r²SCAN run on MnPb₄S₂Te₃ (space group I4mm, #107) finished: net magnetic moment μ = 0.50 μB/atom